compound; space group; case; theory; remark; result
Al3Nb; I4/mmm; 0.2 at.% excess Nb, D022 structure; RPBE + dilute-defect thermodynamics; the same calculation in r2SCAN missed its lab check on diffusion in compounds; "effective activation energy at 300 °C of diffusion by the Al vacancy, formation plus migration (in the basal plane) 2.24 eV; effective activation energy at 300 °C of diffusion by the Al antisite-vacancy pair, formation plus migration (in the basal plane) 11.31 eV; effective activation energy at 300 °C of diffusion by the Nb antisite-vacancy pair, formation plus migration (in the basal plane) 2.32 eV; effective activation energy at 300 °C of diffusion by the Al interstitial, formation plus migration (in the basal plane) 5.08 eV"
Ce-substituted Pca2₁ ZrO₂, 6.25% of cation sites; -; (001) film, -1% biaxial strain, Zr₃₀Ce₂O₆₄ SQS cell, single domain, axis 1 = long axis, axis 3 ∥ P (fluorite reference); DFT-r2SCAN; not checked against measurements; "elastic constant C11 384 GPa; elastic constant C22 387 GPa; elastic constant C33 390 GPa; elastic constant C23 138 GPa; elastic constant C13 120 GPa; elastic constant C12 162 GPa"
α-cristobalite SiO₂(101) surface with a single-silanol density of 4.9 nm⁻²; -; "reaction O-AlMe2* + N2O → O-AlMe(OMe)* + N2 (oxidant's insertion; following O-H* + AlMe3 → O-AlMe2* + CH4; the grafted Al is bonded to one O and one OH of the surface), lateral cell area of 1.63 nm²"; HSE06-D3(BJ)//r2SCAN+rVV10; not checked against measurements; "adsorption energy before reaction (negative if bound) -0.30 eV; reaction energy (from the separated reactants to the separated products) -3.65 eV; reaction energy (from the separated reactants to the adsorbed products, before desorption) -3.79 eV; desorption energy of the gaseous product 0.14 eV"
gas-phase reaction MoO2Br2 + Si(OOH)(OSiH3)3 → MoO2(OOSi(OSiH3)3)Br + HBr; -; "second reactant: a molecular model of a hydroperoxide; surface modeled: silica"; ωB97X-D3(BJ); another of the model's groups binds in the highest saddle, which may lie too low; "activation entropy at 298 K and 1 bar (from separated reactants, singlet path) -202.3 J/(mol K); zero-point contribution to the activation enthalpy (from separated reactants, singlet path) -11.2 kJ/mol"
amorphous InGaZnO₄ with a low mass density of 5.53 g cm⁻³; -; "Zn atom (bonded to 4 O and 1 H; to 5 O without the defect; 1.84 Å from the defect) at an O vacancy holding one H (charge -1; as H on metal; the missing O was bonded to 1 In, 1 Ga and 1 Zn; nearest metals Ga at 1.8 Å, Zn at 1.9 Å, In at 2.6 Å, Ga at 2.8 Å and Ga at 3.4 Å)"; LAK on r2SCAN geometries; "such values missed their lab check; a learned potential made the glass; metals trap two of the electrons, and in HSE06 such forms are almost never as stable as charge +1"; quadrupole coupling C_Q of ⁶⁷Zn 23.6 MHz
a free-standing (-111) film of 5 cation layers cut from monoclinic (P21/c) ZrO2; -; with 4 × (O replaced by 2 F) on each face per 44 Å² cell; one-shot HSE06 on r2SCAN+rVV10 orbitals and geometries; "not checked against measurements; the k-mesh can miss a band edge"; electron affinity (from the bulk band edge, mean of both faces) 5.18 eV
Al1 Ti1; P4/mmm; H in an interstitial position (Hᵢ), most stable position, H coordination: 2 Al + 4 Ti, H source: H₂(g); DFT-r2SCAN; "not checked against measurements; run without spin, though r2SCAN would give the crystal moments"; "solution energy (without zero-point energy) -0.11 eV; solution energy (with zero-point energy) -0.08 eV"
Mo(CO)₆ on the monoclinic HfO₂(1̄11) facet, hydroxylated with 2.3 terminal and 2.3 bridging OH per nm² and carrying 2.3 H₂O per nm²; -; coverage 0.76 × 10¹⁴ cm⁻², molecular state; r2SCAN+rVV10; -; "deformation energy of the surface 0.06 eV; deformation energy of the adsorbate 0.03 eV; interaction energy of the deformed adsorbate and surface -0.76 eV; nonlocal dispersion term of the adsorption energy -0.42 eV"
Si(001) 2×1 surface without co-adsorbates; -; reaction CH3* + H* → CH4(g) (recombinative desorption) at the two atoms of one dimer (Si-CH3 and Ge-H), lateral cell area of 2.36 nm²; transition-state theory on RPBE//r2SCAN+rVV10; "r2SCAN+rVV10 missed its lab check on barriers; a higher saddle may lie on the way; other bonds change too; the surface rearranged as it relaxed"; "log10 of the rate constant of crossing the barrier in s⁻¹ (400 °C) -2.1; log10 of the rate constant of crossing the barrier in s⁻¹ (600 °C) 1.6; log10 of the rate constant of crossing the barrier in s⁻¹ (800 °C) 3.8; log10 of the rate constant of crossing the barrier in s⁻¹ (1000 °C) 5.4"
H-covered, 2×1-reconstructed Si₀.₇₅Ge₀.₂₅(001) surface; -; reaction H* + H* → H2(g) (recombinative desorption) at the two atoms of one dimer (Si-H and Si-H), lateral cell area of 2.41 nm²; transition-state theory on ωB97M-V//r2SCAN+rVV10; "r2SCAN+rVV10 missed its lab check on barriers; one random arrangement of the alloy"; "log10 of the rate constant of crossing the barrier in s⁻¹ (400 °C) -7.9; log10 of the rate constant of crossing the barrier in s⁻¹ (600 °C) -3.0; log10 of the rate constant of crossing the barrier in s⁻¹ (800 °C) 0.1; log10 of the rate constant of crossing the barrier in s⁻¹ (1000 °C) 2.2"
clean Ru(0001); -; "reaction Ru(EtCp)2 → C14H17Ru* + H* (by C-H scission; Ru(EtCp)2 = bis(ethylcyclopentadienyl)ruthenium) at a full inhibitor layer of methanesulfonic acid (bound by MeSO3H → CH3SO3* + ½ H2; 5.7 per nm²), slab cell with a surface area of 1.57 nm²"; optB88-vdW//r2SCAN+rVV10; "not checked against measurements; an inhibitor lifts off the surface, over an unknown barrier; includes a rearrangement of the surface; the inhibitors move aside, over an unknown barrier"; "transition-state energy (relative to the separated reactants) 1.09 eV; activation barrier (from the adsorbed state) 2.07 eV; shift of the transition-state energy by the inhibitor (inhibited less uninhibited surface, each at its best site) 2.77 eV"
the gas-phase dissociation TiCpMe3⁺ (rearranged) → TiMe3⁺ + Cp; -; -; ωB97M-V//ωB97X-D3(BJ); not checked against measurements; dissociation energy at 0 K 4.37 eV
amorphous Si₃N₄ film surface with NH₂ and NH site densities of 4.3 and 4.3 nm⁻², respectively; -; "reaction C5HF6O2* + H2O → Hhfac + OH* at a full inhibitor layer of hexafluoroacetylacetone (enol) (bound by Hhfac + NH2* → C5HO2F6* + NH3; 1.7 per nm²), slab cell with a surface area of 1.16 nm²"; r2SCAN+rVV10; "its edge-sharing tetrahedra may be unusually reactive; one patch of a glass that a learned potential made; the slab has a lower form"; length of the new O-Si bond in the product 1.63 Å
Cu; Fm3̄m; pair of substitutional Si and F atoms on the Cu sublattice, 108-atom host supercell; DFT-r2SCAN; this method missed its lab check on indium's pairs in Cu and Ag; binding energy (of the most stable configuration found, positive if they attract) 0.118 eV
Al; Fm3̄m; exchange of a host Al atom with a neighboring Al vacancy, jump distance 2.83 Å, fractional displacement (0, 0.5, 0.5); RPBE; not checked against measurements; energy barrier 0.58 eV
hydroxylated MgO(111) surface with 13.1 bridging OH groups per nm²; -; "surface O atom (bonded to H, and to Si of the adsorbate; donating an H bond to O; 0.8 Å above the adsorbate-free surface's top heavy atom) beside intact adsorbed SiCl4, areal coverage of 1.09 per square nanometer"; r2SCAN on r2SCAN+rVV10 geometries; a bond of the surface opens; "Bader charge of O (ground state) -1.53 e; Bader charge of O (with the core hole, counting its charge) -0.94 e"
bare (100)-oriented silicon surface with asymmetric dimers in a primitive (2×2) pattern; -; "surface Si atom (bonded to 3 Si, and to I of the adsorbate; 0.5 Å below the adsorbate-free surface's top heavy atom) beside intact adsorbed SiH2I2, areal coverage of 0.85 per square nanometer"; r2SCAN ΔSCF on r2SCAN+rVV10 geometries; "its lab check passed, but had no case like this; at best metastable, as a reacted form is lower"; "core-level Si 2p3/2 binding energy (from the vacuum level of the adsorbate-free surface, calibrated to one measured line) 104.84 eV; core-level Si 2p3/2 binding-energy shift (relative to the substrate's own line) 0.60 eV; initial-state part of the Si 2p3/2 shift (relative to the substrate's own line) 0.70 eV; final-state (screening) part of the Si 2p3/2 shift (relative to the substrate's own line) -0.10 eV"
breakdown of Mo(PF₂)(PF₃)₂ already adsorbed on molybdenum (110) into Mo(PF₃)₂* and PF₂*; -; -; harmonic transition-state theory on optB88-vdW//rev-vdW-DF2; the same calculation in rev-vdW-DF2 missed its lab check on barriers; "log10 of the forward rate constant in s⁻¹ (200 °C) 8.1; log10 of the forward rate constant in s⁻¹ (300 °C) 8.9; log10 of the forward rate constant in s⁻¹ (400 °C) 9.5; log10 of the backward rate constant in s⁻¹ (300 °C, per site at unit coverages) 0.0"
C1 Si1; P6₃mc; 3SSF (9,3) on (0001), 6H polytype, Zhdanov notation read towards the Si face, fault repeat distance 60 Å; TASK on r2SCAN geometries; not checked against measurements; "calculated band gap narrowing 0.642 eV; valence band edge relative to the perfect crystal's 0.053 eV; conduction band edge relative to the perfect crystal's -0.589 eV"
the reaction SiH2F* → SiH2* + F* on Si-terminated tetragonal MoSi2(112); -; -; harmonic transition-state theory on RPBE//rev-vdW-DF2; -; "log10 of the forward rate constant in s⁻¹ (200 °C) 2.4; log10 of the forward rate constant in s⁻¹ (300 °C) 4.1; log10 of the forward rate constant in s⁻¹ (400 °C) 5.3; log10 of the backward rate constant in s⁻¹ (300 °C, per site at unit coverages) 1.8"
Mo(NH)(OH)Cl* dissociation to Mo(NH)(OH)* and Cl* on the Mo/N termination of β-Mo₂N(001); -; -; rev-vdW-DF2; this method puts whole depositions too far uphill; reaction energy (each species adsorbed separately) -0.27 eV
elementary step SiH₂OC(CH₃)(CHC(CH₃)(O))* → SiHOC(CH₃)(CHC(CH₃)(O))* + H* over the Rh(211) slab; -; -; harmonic transition-state theory on optB88-vdW//rev-vdW-DF2; "the same calculation in rev-vdW-DF2 missed its lab check on barriers; a bond is so stretched that an adsorbate may be little more than its pieces"; log10 of the backward rate constant in s⁻¹ (300 °C, per site at unit coverages) 7.1
gas-phase reaction Ru(dmbd)(CO)2 + C6H5OH → RuH(OC6H5)(dmbd)(CO)2; -; "second reactant: a molecular model of a phenolic hydroxyl; surface modeled: an oxidised carbon mask, or a resist; dmbd: 2,3-dimethylbutadiene"; PW6B95-D3(BJ)//ωB97X-D3(BJ); "not checked against measurements; part of the path wasn't followed, so the barrier may be higher"; activation enthalpy at 298 K (from separated reactants, singlet path) 80.7 kJ/mol
NbS3-HP; P21/m; r2SCAN structure, axes b < a < c; r2SCAN+SOC + Boltzmann transport with a constant mean free path; "the same calculation in r2SCAN missed its lab check; without dispersion, so weakly bound layers or chains may lie too far apart; so anisotropic that a polycrystal's value can lie far from the mean; numerically unsure, as it hardly conducts in one direction"; apparent carrier density from the size of the mean Hall coefficient at 295 K 0.252 ×10²² cm⁻³
Ni4 P2 Y1; P4₂/mnm; crystal structure from r2SCAN; r2SCAN + Boltzmann transport with a constant mean free path; this method missed its lab check; "ordinary weak-field Hall coefficient at 295 K (negative if electron-like) (field along a) 1.29 ×10⁻¹⁰ m³/C; ordinary weak-field Hall coefficient at 295 K (negative if electron-like) (field along c) 7.11 ×10⁻¹⁰ m³/C; ordinary weak-field Hall coefficient at 295 K (negative if electron-like) (averaged over directions) 3.23 ×10⁻¹⁰ m³/C"
the gas-phase protolysis SiHCl3 + CH3OH → SiCl3OCH3 + H2; -; -; PW6B95-D3(BJ)//ωB97X-D3(BJ); the same calculation in ωB97M-V missed its lab check on activation energies; activation enthalpy at 298 K (from separated reactants, singlet path) 114.3 kJ/mol
single layer of MoS₂ in which 8.6 S per nm² have been exchanged for F; -; A = 1.40 nm² per surface cell; r2SCAN+rVV10; a rebuilt layer, which a real surface needn't reach; "mean Bader charge (added F bonded to 3 Mo) -0.75 e; mean F-Mo bond length (added F bonded to 3 Mo) 2.237 Å"
θ-Al₂O₃; C2/m; H in an interstitial position (Hᵢ), charge 0, spin 1/2, about Cs symmetry, nucleus: H with 1 O at 1.52 Å, part of the defect and with the most spin; r2SCAN on HSE06 geometries; this charge is never the stable one; "isotropic ¹H hyperfine coupling a 976 MHz; axial ¹H hyperfine coupling b (A∥ = a + 2b) 8.43 MHz; net spin on the atom (in its Voronoi cell) 0.535 electrons"
Ga–O bond cleavage in the gallium silicate cluster model [Ga(OH)₃–OSi(OH)₃]⁻ by aqueous H₃PO₄; -; pathway with the entering group first bound to the metal, at 1 M etchant with 3 more explicit waters; ωB97M-V/C-PCM//B3LYP-D4; "this method missed its lab check; includes the metal's uptake of water; the metal may hold too few waters; forms with a further bridge, which can be much lower, were left out"; "Gibbs energy of the reactant complex relative to the separated reactants (25 °C) -30.5 kJ/mol; Gibbs energy of the first transition state relative to the separated reactants (Ga-O forms, 25 °C) -1.3 kJ/mol; Gibbs energy of the first intermediate relative to the separated reactants (with the bond whole and a new group other than water on the metal, 25 °C) -55.0 kJ/mol; Gibbs energy of the second transition state relative to the separated reactants (H transfer, 25 °C) -12.3 kJ/mol; Gibbs energy of the second intermediate relative to the separated reactants (with the bond whole and a new group other than water on the metal, 25 °C) -21.2 kJ/mol; Gibbs energy of the product complex relative to the separated reactants (25 °C) -28.0 kJ/mol"
reaction Rh(Me-amd)(CO)* → Rh(CO)* + Me-amd* on Al/Rh-terminated RhAl(110); -; Me-amd: N,N'-dimethylacetamidinate; RPBE//rev-vdW-DF2; this method puts whole depositions too far uphill; reaction energy (each species adsorbed separately) 0.03 eV
model Cu native oxide (Cu₂O(100), [μ-OH] = 5.6 nm⁻²) vs. a-SiO₂ ([OH] = 4.1 nm⁻²); -; "initial uptake of tricarbonyl(trimethylenemethane)ruthenium after the inhibitor aniline (100 Pa; a full layer wherever it stays), 10 Pa precursor partial pressure"; transition-state theory on rev-vdW-DF2//r2SCAN+rVV10 (no better than guessing on published processes); "this method missed its lab check on sticking probabilities; first steps on ideal surfaces, not a film's selectivity; one patch of a glass that a learned potential made; the limits are for a further step that takes 1 s or no time; the reference surface relaxed to a lower form; the slab has a lower form; this approach missed its lab check on selectivity; uptake on oxidised Cu may be too low"; "lower limit of log10 of the uptake rate on oxidised Cu over that on SiO2 (250 °C) -34.6; lower limit of log10 of the uptake rate on oxidised Cu over that on SiO2 (350 °C) -28.9; upper limit of log10 of the uptake rate on oxidised Cu over that on SiO2 (250 °C) -32.2; upper limit of log10 of the uptake rate on oxidised Cu over that on SiO2 (350 °C) -24.9"
the reaction AlH2(acac)* → AlH(acac)* + H* on Ir(111); -; acac: acetylacetonate; RPBE//rev-vdW-DF2; "this method puts whole depositions too far uphill; a bond is so stretched that an adsorbate may be little more than its pieces"; reaction energy (each species adsorbed separately) 0.04 eV